Computed values

| formula | case | functional | remark | IR intensity per cell summed over both in-plane directions [km/mol] |
|---|---|---|---|---|
| α-cristobalite SiO2(101) surface with 4.9 single silanol groups per nm² | band of the O-H stretch of weakly hydrogen-bonded OH bonded to Si (the higher in wavenumber of 2 such; 3 modes per cell) at the reacting site before the step O-HfCl3* + Me2NNH2 → O-HfCl2(NHNMe2)* + HCl (earlier: HfCl4 binds at O-H and loses Cl as HCl), cell area 1.6 nm² | PBEsol | not checked against measurements; rough, from few k-points | 1100 |